Computed values

formula	symmetry	system	theory	largest displacement magnitude among host-lattice atoms [angstrom]
rhombohedral InGa2AlAs4	R3m	neutral gallium self-interstitial, 32 atoms per supercell	PBE	0.172